{"compound": "BaZnGa", "space_group": "No. 62", "method": "PET-MAD-S 1.6 (machine-learned potential)", "remark": "without LO-TO splitting", "highest phonon wavenumber at q = 0 (without LO–TO splitting) [cm⁻¹]": 145}